AlAs4In3 (P-43m, #215), substitutional hafnium impurity at the aluminum site, ordered phase of the alloy | HSE06 | d_min(Hf–As), q = +1 2.60 Å | displacement of Hf from the lattice site in charge state +1 0.01 Å